First-principles data

| formula | space group | system | functional | superconducting transition temperature from anisotropic Eliashberg theory in r2SCAN, including any correction for spin-orbit coupling [K] |
|---|---|---|---|---|
| Y<sub>5</sub>Si<sub>3</sub> | No. 193 | - | anisotropic Eliashberg theory in r2SCAN | 0.0 |
| YSc<sub>2</sub>Pd<sub>3</sub> | No. 123 | - | anisotropic Eliashberg theory in r2SCAN | 0.1 |
| Zr<sub>6</sub>C<sub>2</sub>N | No. 12 | spin-orbit: if heavy | anisotropic Eliashberg theory in r2SCAN | 3.8 |
| Ca<sub>6</sub>Pd<sub>2</sub>Ag | No. 162 | - | anisotropic Eliashberg theory in r2SCAN | 0.0 |
| Mg7In5 | C2/m | - | anisotropic Eliashberg theory in r2SCAN | 1.0 |
| Sc3CuGa2 | P-3m1 | - | anisotropic Eliashberg theory in r2SCAN | 0.1 |
| Cu<sub>2</sub>Ag<sub>7</sub> | No. 139 | - | anisotropic Eliashberg theory in r2SCAN | 0.0 |
| La7Rh5 | C2/m | - | anisotropic Eliashberg theory in r2SCAN | 0.8 |
| Sc<sub>3</sub>GeS<sub>2</sub> | No. 71 | - | anisotropic Eliashberg theory in r2SCAN | 0.0 |
| Ti2Nb2C3 | R-3m | spin-orbit: if heavy | anisotropic Eliashberg theory in r2SCAN | 0.0 |
| La<sub>3</sub>NiGa<sub>10</sub> | No. 47 | - | anisotropic Eliashberg theory in r2SCAN | 0.8 |
| Nb2CuSi2 | Immm | - | anisotropic Eliashberg theory in r2SCAN | 0.3 |